Simulation summary

We ran ωB97M-V//ωB97X-D3(BJ) on gaseous TiCl3⁻ (triplet, anion of: titanium trichloride) (remark: the singlet is spin-contaminated, so the true gap is probably about twice this) and found that its singlet energy relative to the triplet (without ZPE) is 0.26 eV. We ran r2SCAN-D4//ωB97X-D3(BJ) on gaseous WFCl4⁻ (triplet, anion of: tetrachlorofluorotungsten) (remark: the singlet is spin-contaminated, so the true gap is probably about twice this) and found that its singlet energy relative to the triplet (without ZPE) is 0.30 eV. When gaseous Ge(SH)⁻ (triplet, anion of: (sulfanyl)germanium) is calculated with ωB97M-V//ωB97X-D3(BJ) (remark: the singlet is spin-contaminated, so the true gap is probably about twice this), the singlet energy relative to the triplet (without ZPE) is 0.17 eV. We ran PBE0-D3(BJ)//ωB97X-D3(BJ) on gaseous CoI(CO)3 (name: tricarbonyliodocobalt) (remark: a ground state's spin is unsure) and found that its singlet energy relative to the triplet (without ZPE) is 0.38 eV.